Simulation summary

| Formula | Space group | System | Functional | Remark | Result |
|---|---|---|---|---|---|
| Sr2AgCu3As4 | C222, orthorhombic | - | r²SCAN+D3(BJ) | - | density of electronic states g(E) within roughly 0.4 eV on either side of the Fermi level 0.319 states/eV per atom |
| LaYFe2CGe2 | Cm | (010) surface, 4.0 Å film | DFT (PBEsol) | - | density of electronic states g(E) within roughly 0.2 eV on either side of the Fermi level 0.804 states/eV per atom |
| Mn3IrRhSe8 | Cm, monoclinic | - | r²SCAN+rVV10 | not the ground state | theoretical energy band gap 0.00 eV |
| Ag2SbAsSe2 | Pmn2_1, orthorhombic | - | DFT (PBEsol) | doubtful | n(589 nm) 3.488 |
| SrLa2Ag6 | P6/mmm, hexagonal | - | rMS-RPBEl | doubtful: it includes the strain energy of another functional's geometry | formation energy from the elements -0.29 eV per atom |
| CaIrP | P2_13, cubic | Au on the Ir site, 1 out of 8 | DFT (PBEsol) | - | density of electronic states g(E) within roughly 0.4 eV on either side of the Fermi level 0.315 states/eV per atom |
| Mg5Sc6Al | Cmmm | Sn substituting for Mg (next to 6 Mg and 8 Sc), 1 in 15 | DFT-LDA | doubtful: it includes the strain energy of another functional's geometry | substitutional energy -1.94 eV |
| Ni3PtSi4Ge4 | I4/mmm, tetragonal | - | MACE-MPA-0 (machine-learned potential) | - | formation energy from the elements -0.28 eV per atom |
| BaSr2CrF8 | P-1, triclinic | - | hybrid DFT (HSE06) | - | formation energy from the elements -3.71 eV per atom |
| Ba2AgO3 | Immm, orthorhombic | Na on the Ag site, 1 out of 5 | hybrid DFT (HSE06) | - | density of electronic states g(E) within roughly 0.4 eV on either side of the Fermi level 0.094 states/eV per atom |
| LaGa2Ge2 | P-3m1, trigonal | neutral Ga vacancy, 30-atom supercell, elemental reference states | DFT (PBEsol) | - | ΔEf 0.93 eV |
| orthorhombic zinc silicon nitride | - | Pt on the Zn site, 1 out of 8 | DFT (PBEsol) | - | theoretical HOMO-LUMO gap 0.089 eV |